Hg4CdSe2Te3 (Imm2) (+1% biaxial strain in the (010) plane) was studied in DFT-PBEsol (remark: without LO-TO splitting), where its highest optical phonon frequency at Γ equals 166 cm⁻¹.
TaNbSi2C4 (P3m1) (-1.5% biaxial strain in the (10-10) plane) was studied in DFT-r2SCAN (remark: without LO-TO splitting), where its highest optical phonon frequency at Γ equals 765 cm⁻¹.
TiPtCoAl (F-43m, #216) was studied in PET-OMat-S (machine-learned potential) (remark: not the ground state; without LO-TO splitting), where its highest optical phonon frequency at Γ equals 287 cm⁻¹.
Within DFT-r2SCAN, KC2O2 (C2/m, #12) (fixed RbC2O2 cell) (remark: doubtful: it relaxed to a cell whose proportions differ from the given one's by over 8%; without LO-TO splitting) is found to have a highest optical phonon frequency at Γ of 1783 cm⁻¹.
PdNiF6 (R-3) (+2.25% shear strain between [0001] and [11-20]) was studied in MACE-MPA-0 (machine-learned potential) (remark: without LO-TO splitting), where its highest optical phonon frequency at Γ equals 543 cm⁻¹.
Na3TaSe3S (Cm, #8) was studied in PET-OMAD-S (machine-learned potential) (remark: without LO-TO splitting), where its highest optical phonon frequency at Γ equals 412 cm⁻¹.
In4SbN3 (Pm-3m, #221) was studied in DFT-PBEsol (remark: without LO-TO splitting), where its highest optical phonon frequency at Γ equals 311 cm⁻¹.
Mg2CdZnO4 (P-4m2) was studied in DFT-PBEsol (remark: without LO-TO splitting), where its highest optical phonon frequency at Γ equals 604 cm⁻¹.